Task: estimate the GGA-PBEsol result for AlTa2C3 (space group Cmcm) (on the lattice of HfTa2C3).
Answer: mean distance to the nearest neighbour 2.206 Å and mean distance from the Al site to its 6 nearest neighbours 2.239 Å